First-principles data

Calculations on a substitutional Mn impurity at the Ga site (Mn<sub>Ga</sub>) in InGaZnO<sub>4</sub> [P2/m, No. 10] (no cation disorder, net spin moment per supercell 3 μB in charge state +1 and 4 μB in charge state 0) with HSE yield a (0/+) defect level above the top of the valence band of 1.05 eV and a (0/+) defect level below the bottom of the conduction band of 1.97 eV.
With transition-state theory on optB88-vdW//r2SCAN+rVV10, we obtain for the reaction O-H* + RuO4 → O-RuO3(OH)* at a full inhibitor layer of 2,2,6,6-tetramethyl-3,5-heptanedione (enol) (bound by Hthd + OH* → C11H19O2* + H2O; 1.4 per nm²) on amorphous SiO<sub>2</sub> film surface with an areal OH density of 4.1/nm² (surface cell area 1.45 nm², p = 10 Pa) (remark: not checked against measurements; one patch of a glass that a learned potential made; the product can fall back, so it assumes a further step that takes 1 s; the reference layer relaxed to a lower form; the slab has a lower form; with estimated vibrations) a log10 of the net turnover frequency in s⁻¹ at 150 °C, neglecting competing reactions of -18.8, a log10 of the net turnover frequency in s⁻¹ at 250 °C, neglecting competing reactions of -17.6 and a log10 of the net turnover frequency in s⁻¹ at 350 °C, neglecting competing reactions of -16.7.